Calculated properties

formula & space group & case & theory & remark & highest zone-center phonon frequency [cm-1] \\
\hline
hexagonal CsGdTe2 & No. 194 & - & MACE-MPA-0 (machine-learned potential) & without LO-TO splitting & 142 \\
monoclinic Ag2CdSnSe2Te2 & No. 5 & - & GGA-PBEsol & without LO-TO splitting & 211 \\
triclinic C14H22Cl2Cu2N4O2 & No. 2 & external pressure of 6 GPa & rVV10 & doubtful: the cell isn't fully relaxed; without LO-TO splitting & 3245 \\
tetragonal Mn4Fe4Ni & No. 139 & - & MACE-MPA-0 (machine-learned potential) & without LO-TO splitting & 235 \\